Simulation summary

oxygen vacancy (V_O) close to the interface between amorphous Al₂O₃ and amorphous In₃GaZn₂O₈, at a depth of 0.4 Å in amorphous Al₂O₃ from interface 2, with 2 Al and 2 Zn nearest neighbors; DFT-HSE06 (remark: one site in one model; a metastable level; this method missed its lab check; includes rebonding); vertical transition level relative to the a-In₃GaZn₂O₈ valence band maximum, q = 0 → +1: 0.17 eV; energy gained by relaxing the defect in charge state +1 from the geometry of charge state 0: 2.05 eV; configuration coordinate displacement ΔQ for the +1/0 transition: 13.5 amu^½ Å